Computed values

When trigonal ScPbRbCl$_6$ (P$\bar{3}$1c) is calculated with r2SCAN+rVV10, the mean atoms-in-molecules (AIM) charge on Rb is 0.88 e, the mean atoms-in-molecules (AIM) charge on Pb is 1.35 e, the mean atoms-in-molecules (AIM) charge on Sc is 2.03 e and the mean atoms-in-molecules (AIM) charge on Cl is -0.71 e.

When rhombohedral GaFe$_{12}$Si$_3$ (R$\bar{3}$m) is calculated with r²SCAN, the mean atoms-in-molecules (AIM) charge on Fe is 0.05 e, the mean atoms-in-molecules (AIM) charge on Ga is -0.02 e and the mean atoms-in-molecules (AIM) charge on Si is -0.17 e.

We ran r²SCAN on elpasolite-type K2NaGaF6 (Fm-3m) and found that its mean atoms-in-molecules (AIM) charge on K is 0.90 e, its mean atoms-in-molecules (AIM) charge on Na is 0.90 e, its mean atoms-in-molecules (AIM) charge on Ga is 2.19 e and its mean atoms-in-molecules (AIM) charge on F is -0.82 e.

We ran r2SCAN+rVV10 on CsRb2CeI8 (P2/m) and found that its mean atoms-in-molecules (AIM) charge on Cs is 0.86 e, its mean atoms-in-molecules (AIM) charge on Rb is 0.83 e, its mean atoms-in-molecules (AIM) charge on Ce is 1.85 e and its mean atoms-in-molecules (AIM) charge on I is -0.55 e.

We ran r²SCAN on tetragonal ZrScY$_2$ (P4mm) and found that its mean atoms-in-molecules (AIM) charge on Y is 0.32 e, its mean atoms-in-molecules (AIM) charge on Sc is 0.64 e and its mean atoms-in-molecules (AIM) charge on Zr is -1.28 e.

We ran r²SCAN on rhombohedral ZnPt$_8$Y$_3$ (R3m) and found that its mean atoms-in-molecules (AIM) charge on Y is 1.82 e, its mean atoms-in-molecules (AIM) charge on Pt is -0.73 e and its mean atoms-in-molecules (AIM) charge on Zn is 0.35 e.

When PuRhBi (Pnma) is calculated with r²SCAN, the mean atoms-in-molecules (AIM) charge on Pu is 1.31 e, the mean atoms-in-molecules (AIM) charge on Rh is -0.97 e and the mean atoms-in-molecules (AIM) charge on Bi is -0.33 e.

When CsMgAsO4 (R-3) is calculated with r²SCAN, the mean atoms-in-molecules (AIM) charge on Cs is 0.87 e, the mean atoms-in-molecules (AIM) charge on Mg is 1.77 e, the mean atoms-in-molecules (AIM) charge on As is 2.80 e and the mean atoms-in-molecules (AIM) charge on O is -1.36 e.

When monoclinic AgTeO$_4$ (P2/m) is calculated with r2SCAN+rVV10, the mean atoms-in-molecules (AIM) charge on Ag is 1.15 e, the mean atoms-in-molecules (AIM) charge on Te is 3.31 e and the mean atoms-in-molecules (AIM) charge on O is -1.11 e.

When triclinic C$_{10}$H$_{16}$CaCuO$_{10}$ (P$\bar{1}$) is calculated with r2SCAN+rVV10, the mean atoms-in-molecules (AIM) charge on Ca is 1.69 e, the mean atoms-in-molecules (AIM) charge on Cu is 1.21 e, the mean atoms-in-molecules (AIM) charge on H is 0.18 e, the mean atoms-in-molecules (AIM) charge on C is 0.68 e and the mean atoms-in-molecules (AIM) charge on O is -1.25 e.

When Sc2IrGa6 (Cmmm) is calculated with r²SCAN, the mean atoms-in-molecules (AIM) charge on Sc is 1.47 e, the mean atoms-in-molecules (AIM) charge on Ir is -1.51 e and the mean atoms-in-molecules (AIM) charge on Ga is -0.24 e.

When orthorhombic ThSr$_2$S$_4$ (Pbam) is calculated with r2SCAN+rVV10, the mean atoms-in-molecules (AIM) charge on Sr is 1.54 e, the mean atoms-in-molecules (AIM) charge on Th is 2.39 e and the mean atoms-in-molecules (AIM) charge on S is -1.37 e.